Simulation summary

Task: estimate the harmonic transition-state theory on RPBE//rev-vdW-DF2 result for the decomposition of surface-bound AlHF2 to surface-bound AlF2 and hydrogen adatom on W(110).
Answer: log10 of the forward rate constant in s⁻¹ (200 °C) 13.0, log10 of the forward rate constant in s⁻¹ (300 °C) 13.1, log10 of the forward rate constant in s⁻¹ (400 °C) 13.1, log10 of the backward rate constant in s⁻¹ (300 °C, per site at unit coverages) 12.1 and log10 of the reaction probability per collision from the gas (300 °C) 0.0

Q: What does harmonic transition-state theory on rev-vdW-DF2 give for the reaction MoCpN(CO)* → MoCpN* + CO* on Mo(110) (remark: this method missed its lab check on barriers)?
A: The log10 of the forward rate constant in s⁻¹ (200 °C) is 4.5, the log10 of the forward rate constant in s⁻¹ (300 °C) is 6.0, the log10 of the forward rate constant in s⁻¹ (400 °C) is 7.1 and the log10 of the backward rate constant in s⁻¹ (300 °C, per site at unit coverages) is 11.0.

Q: What does harmonic transition-state theory on r²SCAN+rVV10//rev-vdW-DF2 give for the decomposition of surface-bound CH3NHCH to surface-bound CH3NHC and hydrogen adatom on Ru(10-11) (remark: the same calculation in rev-vdW-DF2 missed its lab check on barriers)?
A: The log10 of the forward rate constant in s⁻¹ (200 °C) is 11.4, the log10 of the forward rate constant in s⁻¹ (300 °C) is 11.8, the log10 of the forward rate constant in s⁻¹ (400 °C) is 12.1 and the log10 of the backward rate constant in s⁻¹ (300 °C, per site at unit coverages) is 3.6.

Q: What does harmonic transition-state theory on rev-vdW-DF2 give for the reaction cyclo[C(CH)CHCHCHCH]* → cyclo[C(C)CHCHCHCH]* + H* on Rh(211) (remark: this method missed its lab check on barriers)?
A: The log10 of the forward rate constant in s⁻¹ (200 °C) is 11.8, the log10 of the forward rate constant in s⁻¹ (300 °C) is 12.0, the log10 of the forward rate constant in s⁻¹ (400 °C) is 12.2 and the log10 of the backward rate constant in s⁻¹ (300 °C, per site at unit coverages) is 7.6.